Computed values

formula; symmetry; case; method; result
stannite Cu2SiTe4Zn; -; -; r2SCANh; energy of formation -0.28 eV per atom
As4Cu8K; I4/m; -; r2SCAN meta-GGA; "shear modulus 28 GPa; Young's modulus 76 GPa"
BInNdPd4Rh2; P4mm; (113) slab; r2SCAN meta-GGA; surface energy 1.65 J/m²
CuAu-ordered InAlAs2; P-4m2; -; HSE06 hybrid DFT; theoretical band gap 1.46 eV
Au3Hf2Rh; P4mm; -; r2SCAN meta-GGA; net moment 0.00 μB per atom
GaMg2O6Sb; R3; -; r2SCAN meta-GGA; net moment 0.00 μB per atom
Ba2GaSn3; P3m1; spin-orbit: if heavy; Eliashberg theory (on r2SCAN's linear response, with PBEsol's spin-orbit correction); "coherence length without defects in r2SCAN, with any correction for spin-orbit coupling 94 nm; spread of the superconducting gap over the Fermi surface in r2SCAN, with any correction for spin-orbit coupling 56 %; product of λ and the phonons' mean square energy in r2SCAN, with any correction for spin-orbit coupling 56 meV²"
Fe3Zn10; Fmm2; (001) slab; r2SCAN meta-GGA; surface energy 1.47 J/m²